Computed values

Formula & System & Functional & Remark & Result \\
\hline
surface reaction HCOOH(ads) + O(ads) → HCOO(ads) + OH(ads) on Ru(10-15) bearing 8.9 preadsorbed O per nm² & cell cross-section 1.35 nm^2 & harmonic transition-state theory on RPBE//rev-vdW-DF2 & the layer rearranges into a higher form than its reference, and a lower one may exist; the search may have missed a lower arrangement of the layer & log₁₀(k_−1/s⁻¹), reverse step, per site with θ = 1 for each reacting adsorbate, T = 300 °C 7.2 \\
breakup of surface-bound SiClI2 into surface-bound SiI2 and Cl fragments on (021)-oriented, Si-terminated C49 TiSi2 (crystal axes chosen so that a < c < b) & - & harmonic transition-state theory on RPBE//rev-vdW-DF2 & an adsorbate has partly split; the surface itself rearranges & log₁₀(k_−1/s⁻¹), reverse step, per site with θ = 1 for each reacting adsorbate, T = 300 °C 1.9 \\
surface reaction SiH3Br(ads) → SiH2Br(ads) + H(ads) on ScSi(010) with mixed Sc/Si termination (c < a < b) & - & harmonic transition-state theory on optB88-vdW//rev-vdW-DF2 & the same calculation in rev-vdW-DF2 missed its lab check on barriers; a bond is so stretched that an adsorbate may be little more than its pieces; it probably has a faster way to split; no saddle was found on the path & log₁₀(k_−1/s⁻¹), reverse step, per site with θ = 1 for each reacting adsorbate, T = 300 °C 6.7 \\
the reaction Si3H8* → SiH3SiH2SiH2* + H* on Si-terminated tetragonal MoSi2(112) precovered with 3.6 (Cp) per nm² & 1.65 nm² cell & harmonic transition-state theory on RPBE//rev-vdW-DF2 & the layer rearranges into a higher form than its reference, and a lower one may exist; the search may have missed a lower arrangement of the layer & log₁₀(k_−1/s⁻¹), reverse step, per site with θ = 1 for each reacting adsorbate, T = 300 °C 3.5; log10 of the probability of reaction per impinging gas molecule at 300 °C, provided the layer does not block it -23.1 \\
RhCl(PF3)2(a) → RhCl(PF3)(a) + PF3(a) on the rhodium (211) surface & - & harmonic transition-state theory on r²SCAN+rVV10//rev-vdW-DF2 & the same calculation in rev-vdW-DF2 missed its lab check on barriers; it probably has a faster way to split; no saddle, as the path falls straight to the products; the slab's lower magnetic state isn't used & log₁₀(k_−1/s⁻¹), reverse step, per site with θ = 1 for each reacting adsorbate, T = 300 °C 7.1; log10 of the reactive uptake coefficient per gas-surface collision at T = 300 °C 0.0 \\
SiHCl3* → SiHCl2* + Cl* step on CsCl-type RuSi(110) with Ru/Si termination and a tmm precoverage of 2.1 nm⁻² & 0.97 nm² cell, tmm: trimethylenemethane & harmonic transition-state theory on RPBE//rev-vdW-DF2 & - & log₁₀(k_−1/s⁻¹), reverse step, per site with θ = 1 for each reacting adsorbate, T = 300 °C -2.8; log10 of the probability of reaction per impinging gas molecule at 300 °C, provided the layer does not block it -16.3 \\
the reaction TiCp2* + H* → Ti(Cp)* + CpH* on Si-terminated TiSi(210) (axes b < c < a) & - & harmonic transition-state theory on optB88-vdW//rev-vdW-DF2 & the same calculation in rev-vdW-DF2 missed its lab check on barriers; the path may rise further; only an estimate, as no saddle converged & log₁₀(k_−1/s⁻¹), reverse step, per site with θ = 1 for each reacting adsorbate, T = 300 °C 4.0 \\
the reaction dmap* → CH3N(CH3)CH2C(CH3)O* + H* on Al/Ni-terminated NiAl(110) precovered with 2.4 dmap per nm² & 1.64 nm² cell, dmap: 1-dimethylamino-2-propoxide & harmonic transition-state theory on r²SCAN+rVV10//rev-vdW-DF2 & the same calculation in rev-vdW-DF2 missed its lab check on clean surfaces' barriers; the layer rearranges into a lower form than its reference; the layer has a lower arrangement that the search missed; the layer rearranges into a higher form than its reference, and a lower one may exist & log₁₀(k_−1/s⁻¹), reverse step, per site with θ = 1 for each reacting adsorbate, T = 300 °C 3.5 \\
SiH3CH3* dissociation to CH3* and SiH3* on the Si-terminated Mo3Si(110) surface at a precoverage of 17.7 F nm⁻² & cell cross-section 1.35 nm^2 & harmonic transition-state theory on RPBE//rev-vdW-DF2 & the surface itself rearranges; the layer rearranges into a higher form than its reference, and a lower one may exist; only an estimate, as no saddle converged & log₁₀(k_−1/s⁻¹), reverse step, per site with θ = 1 for each reacting adsorbate, T = 300 °C 4.7; log10 of the probability of reaction per impinging gas molecule at 300 °C, provided the layer does not block it -46.0 \\
reaction Rh(Cp)* → Rh(cyclo[CCHCHCHCH])* + H* on Al/Rh-terminated RhAl(110) precovered with 2.0 Al(CH3) per nm² & cell cross-section 1.01 nm^2 & harmonic transition-state theory on optB88-vdW//rev-vdW-DF2 & the same calculation in rev-vdW-DF2 missed its lab check on clean surfaces' barriers; an adsorbed state may be short-lived & log₁₀(k_−1/s⁻¹), reverse step, per site with θ = 1 for each reacting adsorbate, T = 300 °C 7.9 \\
NH3* → NH2* + H* on Ir(111) precovered with 1.9 hfac nm⁻² & 1.61 nm² cell, hfac: hexafluoroacetylacetonate & harmonic transition-state theory on rev-vdW-DF2 & this method missed its lab check on clean surfaces' barriers; the layer rearranges into a higher form than its reference, and a lower one may exist & log₁₀(k_−1/s⁻¹), reverse step, per site with θ = 1 for each reacting adsorbate, T = 300 °C 4.2 \\
the reaction Al(CH3)3* → Al(CH3)2* + CH3* on Al-terminated RuAl(100) precovered with 1.9 tmm per nm² & 1.07 nm² cell, tmm: trimethylenemethane & harmonic transition-state theory on r²SCAN+rVV10//rev-vdW-DF2 & the same calculation in rev-vdW-DF2 missed its lab check on clean surfaces' barriers & log₁₀(k_−1/s⁻¹), reverse step, per site with θ = 1 for each reacting adsorbate, T = 300 °C 5.6 \\
Si3H8(ad) → SiH3SiHSiH3(ad) + H(ad) on Co/Si-terminated CoSi(100) precovered with 8.5 × 10¹⁴ Cl atoms/cm² & cell cross-section 1.17 nm^2 & harmonic transition-state theory on r²SCAN+rVV10//rev-vdW-DF2 & the same calculation in rev-vdW-DF2 missed its lab check on clean surfaces' barriers; the surface itself rearranges; the layer rearranges into a higher form than its reference, and a lower one may exist; the barrier may be too low, as DFT didn't follow the whole path; the slab's lower magnetic state isn't used & log₁₀(k_−1/s⁻¹), reverse step, per site with θ = 1 for each reacting adsorbate, T = 300 °C 3.4; log10 of the probability of reaction per impinging gas molecule at 300 °C, provided the layer does not block it -13.6 \\
the reaction Cu(dmap)* → Cu(CH3N(CH2)CH2CH(CH3)O)* + H* on Al/Cu-terminated θ-CuAl2(101) & dmap: 1-dimethylamino-2-propoxide & harmonic transition-state theory on rev-vdW-DF2 & this method missed its lab check on barriers; the surface itself rearranges & log₁₀(k_−1/s⁻¹), reverse step, per site with θ = 1 for each reacting adsorbate, T = 300 °C 0.3 \\
the reaction SiH3CH3* → SiH2CH3* + H* on Si-terminated CoSi2(111) precovered with 5.4 Co per nm² & 1.12 nm² cell & harmonic transition-state theory on rev-vdW-DF2 & this method missed its lab check on clean surfaces' barriers; the saddle has no imaginary mode on a rigid slab & log₁₀(k_−1/s⁻¹), reverse step, per site with θ = 1 for each reacting adsorbate, T = 300 °C 7.6; log10 of the reactive uptake coefficient per gas-surface collision at T = 300 °C 0.0 \\
WOF4(a) → WOF3(a) + F(a) on Si-terminated t-WSi2(112) predosed to a coverage of 12.1 O atoms/nm² & cell cross-section 1.24 nm^2 & harmonic transition-state theory on rev-vdW-DF2 & this method missed its lab check on clean surfaces' barriers; the surface itself rearranges; the layer rearranges into a higher form than its reference, and a lower one may exist; the barrier may be too high, as the path starts above the reactants' lowest state; may include a further rebuilding of the surface; DFT didn't follow the whole path; an earlier saddle may be higher & log₁₀(k_−1/s⁻¹), reverse step, per site with θ = 1 for each reacting adsorbate, T = 300 °C -1.6 \\
reaction Si3H8* → SiH3SiHSiH3* + H* on Si-terminated MnP-type RhSi(011) (axes b < a < c) precovered with 4.4 PF3 per nm² & cell cross-section 1.58 nm^2 & harmonic transition-state theory on optB88-vdW//rev-vdW-DF2 & the same calculation in rev-vdW-DF2 missed its lab check on clean surfaces' barriers; an adsorbed state may be short-lived & log₁₀(k_−1/s⁻¹), reverse step, per site with θ = 1 for each reacting adsorbate, T = 300 °C 9.1 \\
bromine transfer from adsorbed SiBr2N(CH3)2 to the Si-terminated HfSi(210) surface (b < c < a setting) to form adsorbed SiBrN(CH3)2 & - & harmonic transition-state theory on rev-vdW-DF2 & this method missed its lab check on barriers; no saddle was found on the path & log₁₀(k_−1/s⁻¹), reverse step, per site with θ = 1 for each reacting adsorbate, T = 300 °C 5.3 \\
reaction MoCp2Cl2* + Al(CH3)2* → MoCp2Cl* + Al(CH3)2Cl* on Mo(110) & - & harmonic transition-state theory on RPBE//rev-vdW-DF2 & an adsorbate's ring lies on the surface, and has nearly left its metal; only an estimate, as no saddle converged & log₁₀(k_−1/s⁻¹), reverse step, per site with θ = 1 for each reacting adsorbate, T = 300 °C -14.0 \\
the reaction SiH2Cl2* → SiHCl2* + H* on Si-terminated NbSi2(10-12) precovered with 5.2 I per nm² & 1.53 nm² cell & harmonic transition-state theory on r²SCAN+rVV10//rev-vdW-DF2 & the same calculation in rev-vdW-DF2 missed its lab check on clean surfaces' barriers; the layer rearranges into a higher form than its reference, and a lower one may exist; the barrier may be far too high, as the top wasn't joined to the reactant; no saddle, as the path falls straight to the products & log₁₀(k_−1/s⁻¹), reverse step, per site with θ = 1 for each reacting adsorbate, T = 300 °C 5.8 \\
reaction Pt(CH3)2(Cp)* → Pt(CH3)2* + (Cp)* on Pt(111) & - & harmonic transition-state theory on RPBE//rev-vdW-DF2 & - & log₁₀(k_−1/s⁻¹), reverse step, per site with θ = 1 for each reacting adsorbate, T = 300 °C 4.9 \\
reaction Al(C2H5)(EtCp)* → Al(C2H5)* + (EtCp)* on Al-terminated Ni2Al3(10-11) & - & harmonic transition-state theory on rev-vdW-DF2 & this method missed its lab check on barriers; the saddle has no imaginary mode on a rigid slab; the barrier may be too low, as DFT didn't follow the whole path & log₁₀(k_−1/s⁻¹), reverse step, per site with θ = 1 for each reacting adsorbate, T = 300 °C 6.8 \\
reaction H2O* + O* → 2 OH* on Ni-terminated δ-Ni2Si(100) (axes b < a < c) precovered with 15.3 Si per nm² & cell cross-section 1.05 nm^2 & harmonic transition-state theory on rev-vdW-DF2 & this method missed its lab check on clean surfaces' barriers & log₁₀(k_−1/s⁻¹), reverse step, per site with θ = 1 for each reacting adsorbate, T = 300 °C 10.2 \\
Mo(NH3)I2* → MoI2* + NH3* on the Mo/N-terminated β-Mo2N(001) surface & - & harmonic transition-state theory on r²SCAN+rVV10//rev-vdW-DF2 & the same calculation in rev-vdW-DF2 missed its lab check on barriers; the program warned about an electronic state; the barrier may be far too high, as the path may not begin at the reactant's lowest pose & log₁₀(k_−1/s⁻¹), reverse step, per site with θ = 1 for each reacting adsorbate, T = 300 °C 6.5 \\
Si2H6* + F* → SiH3SiH2* + HF* on Si-terminated TaSi2(10-12) with a F precoverage of 15.7 per nm² & cell cross-section 1.53 nm^2 & harmonic transition-state theory on r²SCAN+rVV10//rev-vdW-DF2 & the same calculation in rev-vdW-DF2 missed its lab check on clean surfaces' barriers; the surface itself rearranges; the layer rearranges into a lower form than its reference; an adsorbed state may be short-lived; the layer has a lower arrangement that the search missed; the search may have missed a lower arrangement of the layer; may include a further rebuilding of the surface & log₁₀(k_−1/s⁻¹), reverse step, per site with θ = 1 for each reacting adsorbate, T = 300 °C 1.5 \\
reaction Ti(CH3CH(CH3)O)(NH3)* → Ti(CH3CH(CH3)OH)(NH2)* on N/Ti-terminated TiN(100) & - & harmonic transition-state theory on RPBE//rev-vdW-DF2 & - & log10 k_r (s⁻¹) for the reverse reaction at 300 °C 10.4 \\
the reaction HfCp2N* + H* → HfCpN* + CpH* on Hf/N-terminated HfN(100) & - & harmonic transition-state theory on optB88-vdW//rev-vdW-DF2 & the same calculation in rev-vdW-DF2 missed its lab check on barriers; the saddle is only one stage's, and another may be higher; the barrier may be far too high, as the path may not begin at the reactant's lowest pose; DFT didn't follow the whole path & log₁₀(k_−1/s⁻¹), reverse step, per site with θ = 1 for each reacting adsorbate, T = 300 °C 0.2 \\
the reaction Al(CH3)3* → Al(CH3)2* + CH3* on Al/Sc-terminated Al3Sc(111) precovered with 2.5 Me-amd per nm² & 2.03 nm² cell, Me-amd: N,N'-dimethylacetamidinate & harmonic transition-state theory on rev-vdW-DF2 & this method missed its lab check on clean surfaces' barriers; the barrier may be too high, as the path starts above the reactants' lowest state; the surface itself rearranges; the layer rearranges into a higher form than its reference, and a lower one may exist & log₁₀(k_−1/s⁻¹), reverse step, per site with θ = 1 for each reacting adsorbate, T = 300 °C 3.5; log10 of the probability of reaction per impinging gas molecule at 300 °C, provided the layer does not block it -4.1 \\
the reaction AlH(CH3)2* → AlH(CH3)* + CH3* on Al/Co-terminated CoAl(110) precovered with 6.6 Cl per nm² & 0.91 nm² cell & harmonic transition-state theory on optB88-vdW//rev-vdW-DF2 & the same calculation in rev-vdW-DF2 missed its lab check on clean surfaces' barriers; a bond is so stretched that an adsorbate may be little more than its pieces; an adsorbed state may be short-lived; the barrier may be too high, as the path starts above the reactants' lowest state; further bonds break past the saddle & log₁₀(k_−1/s⁻¹), reverse step, per site with θ = 1 for each reacting adsorbate, T = 300 °C 7.3 \\